First-principles data

Task: estimate the DFT (r2SCAN) result for YPt2Al5 [Immm, orthorhombic].
Answer: resistivity times mean free path along worst axis 17.5 ×10⁻¹⁶ Ω m²

Task: estimate the r2SCAN+rVV10 result for Sr2SnBi2 [P4/mbm, tetragonal].
Answer: resistivity times mean free path along worst axis 26.2 ×10⁻¹⁶ Ω m²

Task: estimate the DFT (r2SCAN) result for CaScAl [P63/mmc, hexagonal].
Answer: resistivity times mean free path along worst axis 69.3 ×10⁻¹⁶ Ω m²

Task: estimate the r2SCAN+rVV10 result for AuSiTe [C2/m, monoclinic].
Answer: resistivity times mean free path along worst axis 93.1 ×10⁻¹⁶ Ω m²